First-principles data

Task: estimate the PET-OMat-S (machine-learned potential) result for TiV3C2Ge2 (#156).
Answer: bulk modulus 173 GPa

Task: estimate the GFN1-xTB (tight binding) result for Ga5InAs6 (#156).
Answer: bulk modulus 59 GPa

Q: What does SevenNet-0 (machine-learned potential) give for MnFe2S4 (C2/m)?
A: The bulk modulus is 245 GPa.

Task: estimate the PET-MAD-S 1.6 (machine-learned potential) result for Na2CdSnCl6 (R3).
Answer: bulk modulus 28 GPa

Q: What does PET-OMAD-S (machine-learned potential) give for Ga2AuCu5 (#139)?
A: The bulk modulus is 132 GPa.

Task: estimate the SevenNet-l3i5 (machine-learned potential) result for Ga2InCo4Mn (#47) (remark: doubtful: it relaxed to a cell whose proportions differ from the given one's by over 8%).
Answer: bulk modulus 172 GPa

Q: What does PBE0 give for MgY2SiO6 (R-3)?
A: The bulk modulus is 177 GPa.

Task: estimate the HSE06 result for ZnCuZr2 (#123).
Answer: bulk modulus 113 GPa

Q: What does PET-OMAD-S (machine-learned potential) give for Al4AuRhY2 (#38)?
A: The bulk modulus is 95 GPa.

Task: estimate the PET-OMAD-S (machine-learned potential) result for Zr3CN2 (Cm).
Answer: bulk modulus 207 GPa

Task: estimate the PET-OMAD-S (machine-learned potential) result for Cu3Ru5 (#187).
Answer: bulk modulus 232 GPa

Q: What does PET-OMAD-S (machine-learned potential) give for ZnCdMgS3 (#160)?
A: The bulk modulus is 62 GPa.

Q: What does PBEsol give for SnGeSeTe (#99)?
A: The bulk modulus is 45 GPa.

Q: What does r2SCAN give for ScInO3 (#161)?
A: The bulk modulus is 181 GPa.

Task: estimate the PBEsol result for AgAuYIn (#216).
Answer: bulk modulus 99 GPa

Task: estimate the PBEsol result for Ti4Pd3PtGe4 (P-43m).
Answer: bulk modulus 153 GPa

Task: estimate the HSE06 result for PdNiRh4La2B2 (#139).
Answer: bulk modulus 170 GPa

Task: estimate the PBEsol result for MnIrV (#194).
Answer: bulk modulus 300 GPa

Task: estimate the PBEsol result for AlIn6As6Sb (#160).
Answer: bulk modulus 55 GPa

Task: estimate the MACE-MPA-0 (machine-learned potential) result for Bi2Ca2RbCs (#99).
Answer: bulk modulus 16 GPa

Task: estimate the PET-MAD-S 1.6 (machine-learned potential) result for Pd6MgSc (#123).
Answer: bulk modulus 131 GPa

Task: estimate the PET-OMat-S (machine-learned potential) result for ScCu2Al3 (P6/mmm).
Answer: bulk modulus 98 GPa

Q: What does SevenNet-0 (machine-learned potential) give for InZn2AgO4 (#121)?
A: The bulk modulus is 107 GPa.

Task: estimate the PET-MAD-S 1.6+D3(BJ) (machine-learned potential) result for Al2GaIn3N6 (#156).
Answer: bulk modulus 171 GPa